DFT results

Q: What does B2GP-PLYP-D3(BJ)//ωB97X-D3(BJ) give for the gas-phase DEA pathway of MoF5(SH) with MoF5⁻ as the ionic fragment and SH as the neutral fragment (remark: not checked against measurements)?
A: The 0 K thermochemical limit for the reaction is -1.78 eV.

Q: What does PBE0-D3(BJ)//ωB97X-D3(BJ) give for the gas-phase dissociative electron attachment e⁻ + C2H5 → CH3CH⁻ + H (parent molecule: ethyl radical) (remark: not checked against measurements)?
A: The 0 K thermochemical limit for the reaction is 4.26 eV.

Q: What does r²SCAN-D4//ωB97X-D3(BJ) give for the gas-phase DEA pathway of SnF2(OH)2 with SnF2(OH)⁻ as the ionic fragment and OH as the neutral fragment (remark: not checked against measurements)?
A: The 0 K thermochemical limit for the reaction is -0.07 eV.

Task: estimate the r²SCAN-D4//ωB97X-D3(BJ) result for the gas-phase ion-pair formation e⁻ + TaMeCl3 → TaCl3⁺ + CH3⁻ + e⁻ (remark: not checked against measurements).
Answer: 0 K thermochemical limit for the reaction 10.34 eV

Task: estimate the CCSD(T)//ωB97X-D3(BJ) result for the gas-phase dissociative ionization e⁻ + PH2(OSiMe3) → PH2⁺ + OSiMe3 + 2 e⁻ (remark: not checked against measurements).
Answer: 0 K thermochemical limit for the reaction 13.78 eV

Q: What does CCSD(T)//ωB97X-D3(BJ) give for the O-loss channel forming VO(OH)⁻ in DEA to gaseous VO2(OH) (remark: not checked against measurements; some of this molecule's thresholds have a large triples correction)?
A: The 0 K thermochemical limit for the reaction is 4.73 eV.

Q: What does r²SCAN-D4//ωB97X-D3(BJ) give for the gas-phase ion-pair dissociation e⁻ + YFCl2 → YFCl⁺ + Cl⁻ + e⁻ (remark: not checked against measurements)?
A: The 0 K thermochemical limit for the reaction is 8.20 eV.

Q: What does B2GP-PLYP-D3(BJ)//ωB97X-D3(BJ) give for the gas-phase ion-pair formation e⁻ + SiHF2I → SiF2I⁺ + H⁻ + e⁻ (remark: not checked against measurements)?
A: The 0 K thermochemical limit for the reaction is 11.45 eV.

Task: estimate the B2GP-PLYP-D3(BJ)//ωB97X-D3(BJ) result for the gas-phase ion-pair formation e⁻ + AlMe(OH)2 → AlMe(OH)⁺ + OH⁻ + e⁻ (remark: not checked against measurements).
Answer: 0 K thermochemical limit for the reaction 10.33 eV

Task: estimate the CCSD(T)//ωB97X-D3(BJ) result for the gas-phase dissociative ionization e⁻ + BH(OtBu) → BH + OtBu⁺ (rearranged) + 2 e⁻ (remark: not checked against measurements).
Answer: 0 K thermochemical limit for the reaction 10.99 eV

Task: estimate the B2GP-PLYP-D3(BJ)//ωB97X-D3(BJ) result for the fragmentation of gaseous Ru(CO)(PF3) into Ru(CO) and PF3⁻ upon electron capture (remark: not checked against measurements; a ground state's spin is unsure).
Answer: 0 K thermochemical limit for the reaction 2.34 eV

Task: estimate the B2GP-PLYP-D3(BJ)//ωB97X-D3(BJ) result for the gas-phase dissociative electron attachment e⁻ + SiF3(NHtBu) → SiF3 + NHtBu⁻ (remark: not checked against measurements).
Answer: 0 K thermochemical limit for the reaction 4.12 eV

Q: What does CCSD(T)//ωB97X-D3(BJ) give for the gas-phase ion-pair formation e⁻ + In(OiPr) → In⁺ + OiPr⁻ + e⁻ (remark: not checked against measurements)?
A: The 0 K thermochemical limit for the reaction is 7.50 eV.

Q: What does PBE0-D3(BJ)//ωB97X-D3(BJ) give for the appearance of Br⁺ from gaseous SnFBr under electron impact (co-products: SnF + 2 e⁻) (remark: not checked against measurements)?
A: The 0 K thermochemical limit for the reaction is 15.25 eV.

Q: What does r²SCAN-D4//ωB97X-D3(BJ) give for the gas-phase dissociative electron attachment e⁻ + WO2Et2 → WO2Et⁻ (rearranged) + C2H5 (remark: not checked against measurements)?
A: The 0 K thermochemical limit for the reaction is 0.13 eV.

Task: estimate the CCSD(T)//ωB97X-D3(BJ) result for the gas-phase dissociative electron attachment e⁻ + SeMeBr → SeMe⁻ + Br (remark: not checked against measurements).
Answer: 0 K thermochemical limit for the reaction 0.42 eV

Task: estimate the ωB97M-V//ωB97X-D3(BJ) result for the appearance of H⁺ from gaseous RuH2(CO)2 under electron impact (co-products: RuH(CO)2 + 2 e⁻) (remark: not checked against measurements).
Answer: 0 K thermochemical limit for the reaction 16.35 eV

Q: What does r²SCAN-D4//ωB97X-D3(BJ) give for the gas-phase dissociative electron attachment e⁻ + SeH(SiMe3) → SeH⁻ + SiMe3 (remark: not checked against measurements)?
A: The 0 K thermochemical limit for the reaction is 1.30 eV.

Task: estimate the B2GP-PLYP-D3(BJ)//ωB97X-D3(BJ) result for the gas-phase dissociative ionization e⁻ + SeCl(OMe) → SeCl + OCH3⁺ (rearranged) + 2 e⁻ (remark: not checked against measurements).
Answer: 0 K thermochemical limit for the reaction 9.49 eV

Q: What does ωB97M-V//ωB97X-D3(BJ) give for the gas-phase dissociative ionization e⁻ + CuCp(C2Me2) → CuCp⁺ + MeC≡CMe + 2 e⁻ (C2Me2: 2-butyne) (remark: not checked against measurements)?
A: The 0 K thermochemical limit for the reaction is 9.08 eV.

Task: estimate the B2GP-PLYP-D3(BJ)//ωB97X-D3(BJ) result for the gas-phase dissociative ionization e⁻ + BH(OMe)2 → B(OMe)2⁺ + H + 2 e⁻ (remark: not checked against measurements).
Answer: 0 K thermochemical limit for the reaction 10.41 eV

Q: What does CCSD(T)//ωB97X-D3(BJ) give for the Cl-loss channel forming SiHBr⁻ in DEA to gaseous SiHClBr (remark: not checked against measurements)?
A: The 0 K thermochemical limit for the reaction is 1.97 eV.

Q: What does r²SCAN-D4//ωB97X-D3(BJ) give for the gas-phase ion-pair formation e⁻ + Hf(EtCp)(NMe2) → Hf(NMe2)⁺ + EtCp⁻ + e⁻ (remark: not checked against measurements)?
A: The 0 K thermochemical limit for the reaction is 8.40 eV.

Q: What does CCSD(T)//ωB97X-D3(BJ) give for the appearance of H⁺ from gaseous AlH3 under electron impact (co-products: AlH2 + 2 e⁻) (remark: not checked against measurements)?
A: The 0 K thermochemical limit for the reaction is 17.20 eV.

Task: estimate the ωB97M-V//ωB97X-D3(BJ) result for the gas-phase ion-pair formation e⁻ + BMe2(NHtBu) → BMe2⁻ + NHtBu⁺ (rearranged) + e⁻ (remark: not checked against measurements).
Answer: 0 K thermochemical limit for the reaction 10.42 eV

Task: estimate the PBE0-D3(BJ)//ωB97X-D3(BJ) result for the gas-phase dissociative electron attachment e⁻ + TeBr(NH2) → Te(NH2) + Br⁻ (remark: not checked against measurements).
Answer: 0 K thermochemical limit for the reaction -0.93 eV

Q: What does B2GP-PLYP-D3(BJ)//ωB97X-D3(BJ) give for the gas-phase DEA pathway of SbH2(NCO) with SbH2⁻ as the ionic fragment and NCO as the neutral fragment (remark: not checked against measurements)?
A: The 0 K thermochemical limit for the reaction is 2.04 eV.

Q: What does B2GP-PLYP-D3(BJ)//ωB97X-D3(BJ) give for the Cl-loss channel forming MgI⁻ in DEA to gaseous MgClI (remark: not checked against measurements)?
A: The 0 K thermochemical limit for the reaction is 2.96 eV.

Task: estimate the ωB97M-V//ωB97X-D3(BJ) result for the ionizing electron–MoF5(SH) collision in the gas phase that yields the MoF5 cation, a neutral SH fragment and 2 free electrons (remark: not checked against measurements).
Answer: 0 K thermochemical limit for the reaction 11.26 eV

Q: What does ωB97M-V//ωB97X-D3(BJ) give for the gas-phase dissociative electron attachment e⁻ + IrCl3(OH) → IrCl2(OH)⁻ + Cl (remark: not checked against measurements)?
A: The 0 K thermochemical limit for the reaction is -0.81 eV.

Task: estimate the r²SCAN-D4//ωB97X-D3(BJ) result for the gas-phase dissociative electron attachment e⁻ + LuMe3 → LuMe2⁻ + CH3 (remark: not checked against measurements).
Answer: 0 K thermochemical limit for the reaction 1.83 eV

Task: estimate the B2GP-PLYP-D3(BJ)//ωB97X-D3(BJ) result for the gas-phase dissociative ionization e⁻ + ZnCl2(NH3) → ZnCl2 + NH3⁺ + 2 e⁻ (remark: not checked against measurements).
Answer: 0 K thermochemical limit for the reaction 10.91 eV